Simulation summary

B3LYP-D4/C-PCM with no outer waters run on [ScF(OH)(H₂O)₄]+ in water, octahedral, singlet finished: bond length from Sc to F = 1.923 Å, bond length from Sc to hydroxide = 1.942 Å, shortest bond length from Sc to water = 2.199 Å, longest bond length from Sc to water = 2.256 Å